First-principles data

| Compound | System | Functional | Remark | Dopant segregation energy with respect to the film centre (negative if favourable) [eV per N] |
|---|---|---|---|---|
| M-phase (P21/c) ZrO₂ (1̄11) film with 6 layers of metal ions and vacuum on both sides | with 2 H2O taken up on each face, doped with 2 N for O and 1 O vacancy per 44 Å² cell, dopants in the outermost cation layer | r²SCAN+rVV10 | this method missed its lab check | -2.064 |
| a free-standing (101) film of 6 cation layers cut from anatase (I41/amd) TiO2 | 2×1 cell, bare, doped with 2 N for O and 1 O vacancy per 39 Å² cell, dopants in the outermost cation layer | r²SCAN on r²SCAN+rVV10 geometries | the same calculation in r2SCAN+rVV10 missed its lab check | -0.102 |
| substrate-free Hf₀.₅Zr₀.₅O₂ film with a thickness of 6 cation layers, cut parallel to the (001) plane of the polar Pca21 crystal | polar axis c, Hf and Zr in alternate planes, 1×2 cell, with 2 × (OH⁻ added on the positive face and H⁺ added on the negative face), doped with 1 N for O and 1 F for O per 53 Å² cell, dopants in the outermost cation layer at the polarization's negative face | r²SCAN+rVV10 | this method missed its lab check | -1.677 |